Simulation summary

Compound, Symmetry, Case, Theory, Result
CaRh₆Si₃B, P6̄m2, -, isotropic Eliashberg theory in PBEsol, superconducting critical temperature T_c from the isotropic Eliashberg equations 0.0 K
K₂BeSi₄O₁₀, P2₁/c, -, HSE06, calculated band gap 6.6 eV
LiGa₂Al, P4/mmm, -, r2SCAN, "r2SCAN square-wire resistivity ρ (w = 8 nm, T = 300 K) 15.4 uOhm cm"
ilmenite-type zinc metagermanate, R3̄, "gap: HSE06, wavelength: 589, thickness: 500", "an independent-particle absorption spectrum (r2SCAN, shifted to HSE06's gap)", Abbe value 48.3